Simulation summary

LAK on r2SCAN geometries run on amorphous In-Ga-Zn oxide (In:Ga:Zn = 1:1:4), Zn atom (bonded to 4 O; 3.73 Å from the defect) at interstitial H (charge +1; as a hydroxyl; nearest metals Zn at 2.3 Å, Zn at 2.4 Å, Zn at 2.4 Å, In at 2.5 Å and Zn at 2.6 Å) (remark: such values missed their lab check; a learned potential made the glass; includes a lasting rearrangement of the glass) finished: ⁶⁷Zn NQCC (C_Q) = -16.3 MHz
HSE06 on r2SCAN geometries run on F-43m SiGe containing 8.7×10²⁰ cm⁻³ of In_Si defects (3.7% of Si sites), ordered alloy, periodic array of neutral dopants, at the undoped r2SCAN lattice, no spin-orbit coupling (remark: this method missed its lab check) finished: computed Δ(E_C − E_V) on doping for the host-like band edges = -0.238 eV